Computed values

We ran PBEsol on Fe2PtNi9 (P4/mmm) (+4.5% biaxial strain in the (100) plane, other dimensions held) and found that its mean density of states in a window of roughly ±0.4 eV centred on EF is 1.158 states/eV per atom, its DOS spin polarization near EF is -55.83 %, its maximum atom-resolved spin moment is 2.919 Bohr magnetons, its energy difference ΔE with respect to the unstrained lattice is 59.56 meV per atom and its average in-plane normal stress (+ tensile, − compressive) is 17.38 GPa. When C6Cr2Ta3V (No. 143) is calculated with PBEsol, the mean density of states in a window of roughly ±0.4 eV centred on EF is 0.482 states/eV per atom. We ran PBE on MoN8Nb7 (No. 47) and found that its mean density of states in a window of roughly ±0.4 eV centred on EF is 0.522 states/eV per atom. When Al8MoTi3 (No. 44) (ε_biax = -3% in the (001) plane) is calculated with PBE, the mean density of states in a window of roughly ±0.4 eV centred on EF is 0.509 states/eV per atom. When cobalt diantimonide (No. 205) is calculated with r2SCAN, the mean density of states in a window of roughly ±0.4 eV centred on EF is 0.814 states/eV per atom. We ran PBE on Bi2Mn3Zr3 (No. 155) (ferromagnetic (0001) planes stacked antiferromagnetically) and found that its mean density of states in a window of roughly ±0.4 eV centred on EF is 1.014 states/eV per atom, its maximum atom-resolved spin moment is 2.850 Bohr magnetons and its energy difference ΔE with respect to the ferromagnetically initialised state is 10.11 meV per Mn atom. When MgMn4O8 (No. 166) (ferromagnetic configuration) is calculated with r2SCAN, the mean density of states in a window of roughly ±0.4 eV centred on EF is 0.413 states/eV per atom, the DOS spin polarization near EF is -22.49 % and the maximum atom-resolved spin moment is 3.729 Bohr magnetons. We ran PBE+D3(BJ) on AlN6P5 (No. 187) and found that its mean density of states in a window of roughly ±0.4 eV centred on EF is 0.283 states/eV per atom.